Relaxed structures from a DFT study of an ordered monolayer of the carboxylic acid C8H8O2 (R-COOH → RCOO* + ½ H2, R = benzyl) on bare Pt(111)

They can include metastable forms, forms that only their symmetry keeps from distorting, and reference structures, such as a clean host or a free molecule. Many lattices were held, and may come from another functional. Learned potentials proposed many of the starting structures, and made any amorphous part.

A slab (16 C, 14 H, 4 O and 24 Pt atoms), relaxed in rev-vdW-DF2 with the first 12 atoms held:
58
Lattice="-1.3878 7.2112 0 -5.5512 0 0 0 0 36" pbc="T T F"
Pt -5.551 1.603 1
Pt -2.776 1.603 1
Pt -4.163 4.006 1
Pt -1.388 4.006 1
Pt -5.551 6.41 1
Pt -2.776 6.41 1
Pt -4.163 0.801 3.266
Pt -1.388 0.801 3.266
Pt -5.551 3.205 3.266
Pt -2.776 3.205 3.266
Pt -4.163 5.609 3.266
Pt -1.388 5.609 3.266
Pt -4.094 2.345 5.504
Pt -2.696 4.759 5.536
Pt -1.335 2.361 5.608
Pt -5.479 4.768 5.582
Pt -6.874 7.145 5.559
Pt -4.08 7.161 5.552
Pt -5.312 1.48 7.812
Pt -3.94 3.84 7.798
Pt -2.526 1.477 7.919
Pt -1.144 3.853 7.923
Pt -5.269 6.269 7.875
Pt -2.486 6.258 7.878
O -2.927 1.387 10.024
O -1.337 4.047 10.031
O -2.547 5.997 9.97
O -5.332 6.549 9.967
C -3.621 0.439 10.524
C -2.038 4.979 10.551
H -4.718 1.653 11.837
H -5.362 3.927 11.845
C -4.219 0.666 11.901
H -3.087 3.894 11.95
C -2.459 4.807 11.995
H -1.618 1.623 12.08
H -6.398 7.13 12.051
H -3.13 5.639 12.256
C -5.697 4.11 12.87
C -1.996 1.22 13.025
C -3.275 0.659 13.08
C -1.435 4.605 13.087
H -3.88 3.387 13.793
C -4.866 3.826 13.957
H -5.771 1.701 14.129
C -1.213 1.269 14.177
C -3.731 0.141 14.299
H -6.098 6.881 14.342
C -1.847 4.852 14.407
H -2.83 5.292 14.586
C -5.294 4.042 15.267
C -1.688 0.793 15.399
C -2.956 0.22 15.456
C -1.017 4.564 15.489
H -4.634 3.798 16.103
H -1.059 0.859 16.292
H -4.734 7.026 16.394
H -1.367 4.759 16.507

A slab (16 C, 14 H, 4 O and 24 Pt atoms), relaxed in rev-vdW-DF2 with the first 12 atoms held:
58
Lattice="-8.3268 0 0 0 -4.8075 0 0 0 36" pbc="T T F"
Pt -5.551 -3.205 1
Pt -2.776 -3.205 1
Pt 0 -3.205 1
Pt -6.939 -0.801 1
Pt -4.163 -0.801 1
Pt -1.388 -0.801 1
Pt -6.939 -4.006 3.266
Pt -4.163 -4.006 3.266
Pt -1.388 -4.006 3.266
Pt -5.551 -1.603 3.266
Pt -2.776 -1.603 3.266
Pt 0 -1.603 3.266
Pt -5.597 -0.015 5.522
Pt -2.806 -0.019 5.526
Pt -4.19 -2.461 5.584
Pt -6.962 -2.401 5.568
Pt -1.439 -2.402 5.551
Pt -0.032 -0.025 5.551
Pt -0.124 -3.243 7.789
Pt -4.284 -0.854 7.776
Pt -2.913 -3.276 7.91
Pt -5.698 -3.246 7.871
Pt -1.524 -0.873 7.856
Pt -7.063 -0.831 7.906
O -5.678 -3.426 9.949
O -1.532 -0.694 9.935
O -2.607 -3.482 10.045
O -6.795 -0.617 10.053
C -6.091 -4.485 10.544
C -1.925 -4.439 10.534
H -0.441 -3.747 11.792
H -4.606 -0.387 11.792
C -1.369 -4.342 11.942
H -7.266 -1.973 11.934
C -5.533 -4.6 11.95
H -3.109 -2.165 11.954
H -5.187 -3.599 12.24
H -1.025 -0.54 12.22
C -2.957 -2.601 12.946
C -7.116 -1.55 12.932
C -2.156 -3.74 13.075
C -6.32 -0.409 13.075
H -8.321 -3.019 13.946
H -4.169 -1.152 13.979
C -7.706 -2.13 14.055
C -3.549 -2.037 14.077
C -6.132 -4.682 14.359
C -1.965 -4.29 14.352
H -5.5 -3.8 14.48
H -1.33 -0.364 14.461
C -3.345 -2.582 15.346
C -7.505 -1.601 15.331
C -2.547 -3.717 15.482
C -6.714 -0.463 15.481
H -7.969 -2.082 16.197
H -3.811 -2.116 16.219
H -2.377 -4.166 16.465
H -6.546 -0.026 16.47

A slab (16 C, 14 H, 4 O and 24 Pt atoms), relaxed in rev-vdW-DF2 with the first 12 atoms held:
58
Lattice="-1.3878 7.2112 0 -5.5512 0 0 0 0 36" pbc="T T F"
Pt -5.551 1.603 1
Pt -2.776 1.603 1
Pt -4.163 4.006 1
Pt -1.388 4.006 1
Pt -5.551 6.41 1
Pt -2.776 6.41 1
Pt -4.163 0.801 3.266
Pt -1.388 0.801 3.266
Pt -5.551 3.205 3.266
Pt -2.776 3.205 3.266
Pt -4.163 5.609 3.266
Pt -1.388 5.609 3.266
Pt -4.164 7.184 5.508
Pt -1.398 7.201 5.517
Pt -4.186 2.392 5.55
Pt -1.388 2.394 5.561
Pt -5.555 4.765 5.608
Pt -2.781 4.804 5.565
Pt -2.824 1.564 7.765
Pt -5.581 6.409 7.793
Pt -5.594 1.576 7.886
Pt -4.196 4 7.91
Pt -1.415 4.001 7.893
Pt -2.829 6.414 7.867
O -5.487 1.234 9.997
O -3.902 3.76 9.997
O -1.611 3.796 9.966
O -2.69 6.607 10.003
C -0.416 0.167 10.509
C -2.75 3.582 10.51
H -3.05 1.892 11.672
H -5.652 7.181 11.744
H -1.222 5.804 11.764
C -6.717 6.905 11.809
C -2.677 2.92 11.874
H -5.171 4.152 11.877
H -1.616 2.817 12.146
C -4.729 4.083 12.875
H -3.68 6.478 12.887
C -3.456 3.516 13.022
C -0.338 0.162 13.133
C -3.007 7.011 13.565
H -4.045 1.104 13.706
H -6.404 4.999 13.886
C -5.043 0.819 14.03
C -5.419 4.544 13.998
C -2.903 3.413 14.307
H -1.923 2.95 14.431
C -2.013 0.052 14.881
H -4.39 6.954 15.212
C -5.43 1.058 15.35
C -4.866 4.429 15.274
C -3.599 3.868 15.426
C -1.143 0.664 15.783
H -4.734 1.544 16.035
H -5.424 4.788 16.144
H -3.145 3.779 16.417
H -1.454 0.832 16.817

A slab (16 C, 14 H, 4 O and 28 Pt atoms), relaxed in rev-vdW-DF2 with the first 14 atoms held:
62
Lattice="-5.5512 -4.8075 0 1.3878 -7.2112 0 0 0 36" pbc="T T F"
Pt -4.163 -10.416 1
Pt -2.776 -8.012 1
Pt 0 -8.012 1
Pt -4.163 -5.609 1
Pt -1.388 -5.609 1
Pt -2.776 -3.205 1
Pt 0 -3.205 1
Pt -4.163 -8.814 3.266
Pt -1.388 -8.814 3.266
Pt -2.776 -6.41 3.266
Pt 0 -6.41 3.266
Pt -4.163 -4.006 3.266
Pt -1.388 -4.006 3.266
Pt 0 -1.603 3.266
Pt -2.77 -9.578 5.533
Pt -0.002 -4.813 5.523
Pt -1.388 -2.405 5.53
Pt -4.19 -7.221 5.586
Pt -1.391 -7.19 5.562
Pt -5.514 -4.818 5.556
Pt -2.779 -4.821 5.568
Pt -4.148 -10.425 7.805
Pt 0.002 -8.009 7.818
Pt -2.8 -3.19 7.81
Pt -2.765 -8.025 7.867
Pt -4.177 -5.597 7.929
Pt -1.356 -5.592 7.865
Pt -0.026 -3.193 7.869
O -2.864 -7.847 9.938
O -3.969 -5.839 10.03
O -1.169 -5.416 9.973
O -0.22 -3.339 9.989
C -3.361 -6.839 10.544
H -3.978 -10.234 10.633
C -0.682 -4.387 10.551
H -0.863 -7.837 10.89
H -3.229 -3.765 11.54
C -3.834 -10.22 11.721
C -0.864 -7.821 11.981
C -3.268 -6.875 12.052
C -0.616 -4.431 12.059
H -0.242 -1.323 12.067
C -2.616 -10.656 12.241
H -4.078 -7.552 12.376
H -3.535 -5.878 12.435
H -1.418 -5.083 12.428
H -0.806 -3.415 12.441
C 0.711 -4.949 12.574
C -1.982 -7.368 12.688
C -1.108 -1.03 12.661
C -3.794 -3.475 13.619
C 0.936 -4.955 13.958
H -2.838 -3.813 14.029
C -1.919 -7.342 14.091
C -1.068 -1.042 14.055
C -3.413 -10.238 14.478
H 0.152 -4.595 14.632
H -0.168 -1.373 14.581
H -2.784 -6.979 14.658
C -0.788 -7.792 14.771
H -3.254 -10.245 15.559
H -0.77 -7.775 15.863

A slab (16 C, 14 H, 4 O and 28 Pt atoms), relaxed in rev-vdW-DF2 with the first 14 atoms held:
62
Lattice="-9.7146 -2.4037 0 0 -4.8075 0 0 0 36" pbc="T T F"
Pt -6.939 -5.609 1
Pt -4.163 -5.609 1
Pt -8.327 -3.205 1
Pt -5.551 -3.205 1
Pt -2.776 -3.205 1
Pt 0 -3.205 1
Pt -1.388 -0.801 1
Pt -8.327 -6.41 3.266
Pt -6.939 -4.006 3.266
Pt -4.163 -4.006 3.266
Pt -1.388 -4.006 3.266
Pt -5.551 -1.603 3.266
Pt -2.776 -1.603 3.266
Pt 0 -1.603 3.266
Pt -2.803 -4.799 5.517
Pt -0.007 -4.805 5.52
Pt -6.935 -2.405 5.542
Pt -1.4 -2.408 5.513
Pt -8.334 -4.843 5.59
Pt -5.585 -4.788 5.588
Pt -4.169 -2.418 5.577
Pt -4.182 -5.6 7.812
Pt -8.383 -3.204 7.801
Pt -1.429 -0.803 7.759
Pt -6.978 -5.631 7.913
Pt -5.603 -3.22 7.922
Pt -2.829 -3.194 7.873
Pt -0.045 -3.192 7.859
O -0.287 -3.179 9.947
O -6.837 -5.84 10.001
O -2.573 -3.335 9.973
O -5.67 -2.997 10.051
C -1.418 -3.322 10.522
H -9.417 -2.873 10.639
C -6.232 -1.995 10.598
H -7.98 -4.582 11.611
H -4.48 -3.986 11.682
C -9.41 -2.99 11.727
C -1.392 -3.487 12.019
C -6.255 -1.825 12.104
H -5.905 -5.6 12.276
C -8.581 -3.968 12.286
H -7.325 -6.604 12.368
H -2.419 -3.648 12.359
H -1.074 -2.52 12.446
C -0.487 -4.578 12.542
C -4.685 -3.783 12.736
C -5.551 -2.739 13.074
H -3.428 -5.389 13.458
C -4.082 -4.557 13.739
C -8.54 -4.151 13.666
C -0.451 -4.783 13.933
H -7.889 -4.909 14.106
C -5.785 -2.487 14.438
C -9.346 -3.359 14.49
H -1.068 -4.152 14.58
H -6.461 -1.676 14.721
C -4.314 -4.289 15.085
C -5.172 -3.242 15.433
H -9.326 -3.498 15.575
H -3.843 -4.903 15.857
H -5.371 -3.017 16.484

A slab (16 C, 14 H, 4 O and 28 Pt atoms), relaxed in rev-vdW-DF2 with the first 14 atoms held:
62
Lattice="-5.5512 -4.8075 0 1.3878 -7.2112 0 0 0 36" pbc="T T F"
Pt -4.163 -10.416 1
Pt -2.776 -8.012 1
Pt 0 -8.012 1
Pt -4.163 -5.609 1
Pt -1.388 -5.609 1
Pt -2.776 -3.205 1
Pt 0 -3.205 1
Pt -4.163 -8.814 3.266
Pt -1.388 -8.814 3.266
Pt -2.776 -6.41 3.266
Pt 0 -6.41 3.266
Pt -4.163 -4.006 3.266
Pt -1.388 -4.006 3.266
Pt 0 -1.603 3.266
Pt -1.398 -7.197 5.519
Pt 0.016 -4.793 5.51
Pt -1.387 -2.394 5.542
Pt -2.748 -9.582 5.622
Pt -4.178 -7.209 5.573
Pt -5.524 -4.796 5.552
Pt -2.79 -4.788 5.557
Pt -4.187 -10.394 7.849
Pt 0 -7.947 7.81
Pt -1.356 -5.581 7.772
Pt -2.764 -7.971 7.907
Pt -4.158 -5.559 7.897
Pt -0.006 -3.167 7.857
Pt -2.787 -3.146 7.901
O -2.832 -7.743 10.006
O -4.036 -5.792 9.991
O -2.551 -3.313 9.982
O -0.271 -3.335 9.977
C -1.409 -3.525 10.515
C -3.479 -6.793 10.563
H 0.558 -5.506 10.639
H -1.187 -8.046 11.567
H -4.302 -3.913 11.608
C 0.732 -5.361 11.712
H -2.244 -4.881 11.878
C -1.469 -4.099 11.924
C -3.702 -6.876 12.055
H -4.437 -7.697 12.152
C -3.638 -10.649 12.272
H -4.222 -5.959 12.37
C -0.198 -4.666 12.499
C -1.366 -7.807 12.619
H -1.89 -3.32 12.583
C -2.56 -7.182 12.997
H -0.855 -1.379 13.276
C -3.391 -10.496 13.639
C -0.41 -8.133 13.585
C 0.056 -4.522 13.87
H -3.849 -3.654 14.08
C -4.331 -9.848 14.44
C -2.761 -6.875 14.352
H -0.668 -3.99 14.497
H -3.688 -6.375 14.653
C -0.637 -7.863 14.935
C -1.818 -7.222 15.317
H -4.148 -9.723 15.51
H 0.116 -8.123 15.683
H -2.001 -6.984 16.368

A slab (8 C, 7 H, 2 O and 16 Pt atoms), relaxed in rev-vdW-DF2 with the first 8 atoms held:
33
Lattice="-5.5512 0 0 0 -4.8075 0 0 0 36" pbc="T T F"
Pt -2.776 -3.205 1
Pt 0 -3.205 1
Pt -4.163 -0.801 1
Pt -1.388 -0.801 1
Pt -4.163 -4.006 3.266
Pt -1.388 -4.006 3.266
Pt -2.776 -1.603 3.266
Pt 0 -1.603 3.266
Pt -4.172 -2.454 5.548
Pt -5.549 -0.022 5.543
Pt -2.759 -0.035 5.527
Pt -1.371 -2.406 5.591
Pt -2.765 -3.279 7.82
Pt -4.116 -0.877 7.808
Pt -5.508 -3.288 7.904
Pt -1.365 -0.887 7.902
O -0.081 -3.497 10.006
O -1.308 -0.627 9.995
C -0.722 -4.452 10.563
H -2.975 -3.265 10.731
H -4.583 -1.642 11.608
C -2.858 -2.907 11.762
C -0.818 -4.403 12.072
C -3.772 -1.976 12.26
H -1.111 -0.596 12.432
H -5.367 -4.165 12.464
C -1.807 -3.368 12.562
C -3.652 -1.502 13.567
C -1.686 -2.879 13.871
H -4.364 -0.773 13.962
C -2.604 -1.956 14.373
H -0.858 -3.223 14.498
H -2.496 -1.581 15.394

A slab (8 C, 7 H, 2 O and 16 Pt atoms), relaxed in rev-vdW-DF2 with the first 8 atoms held:
33
Lattice="-5.5512 0 0 0 -4.8075 0 0 0 36" pbc="T T F"
Pt -2.776 -3.205 1
Pt 0 -3.205 1
Pt -4.163 -0.801 1
Pt -1.388 -0.801 1
Pt -4.163 -4.006 3.266
Pt -1.388 -4.006 3.266
Pt -2.776 -1.603 3.266
Pt 0 -1.603 3.266
Pt -4.152 -2.429 5.537
Pt -1.385 -2.423 5.544
Pt -5.544 -0.033 5.522
Pt -2.773 -0.052 5.6
Pt -5.531 -3.264 7.782
Pt -2.757 -3.24 7.836
Pt -4.14 -0.844 7.907
Pt -1.365 -0.84 7.894
O -4.399 -1.007 10.008
O -1.133 -0.86 9.99
C -0.001 -1.012 10.56
H -1.5 -3.175 10.778
H -3.252 -4.579 11.729
C -1.786 -3.02 11.823
C -0.016 -1.202 12.064
C -2.8 -3.812 12.362
H -4.593 -1.631 12.355
H -0.071 -0.189 12.505
C -1.153 -2.042 12.599
C -3.203 -3.631 13.687
C -1.56 -1.87 13.928
H -3.993 -4.253 14.116
C -2.577 -2.658 14.471
H -1.083 -1.1 14.541
H -2.886 -2.505 15.508

A slab (8 C, 7 H, 2 O and 16 Pt atoms), relaxed in rev-vdW-DF2 with the first 8 atoms held:
33
Lattice="-5.5512 0 0 0 -4.8075 0 0 0 36" pbc="T T F"
Pt -2.776 -3.205 1
Pt 0 -3.205 1
Pt -4.163 -0.801 1
Pt -1.388 -0.801 1
Pt -4.163 -4.006 3.266
Pt -1.388 -4.006 3.266
Pt -2.776 -1.603 3.266
Pt 0 -1.603 3.266
Pt -4.157 -2.447 5.519
Pt -2.763 -0.033 5.538
Pt -1.383 -2.465 5.591
Pt -5.547 -0.025 5.554
Pt -4.137 -0.896 7.782
Pt -1.362 -0.885 7.835
Pt -5.519 -3.294 7.91
Pt -2.748 -3.299 7.894
O -2.995 -3.35 9.996
O -5.273 -3.12 10.012
C -4.119 -3.145 10.565
H -2.002 -1.534 10.779
H -0.555 -4.649 11.768
C -2.144 -1.271 11.829
C -4.099 -2.938 12.065
H -5.126 -2.699 12.381
C -1.3 -0.319 12.405
H -3.831 -3.915 12.513
C -3.147 -1.881 12.59
C -1.432 -4.774 13.747
C -3.29 -1.506 13.937
H -0.774 -4.024 14.193
H -4.082 -1.963 14.539
C -2.438 -0.563 14.514
H -2.567 -0.287 15.563
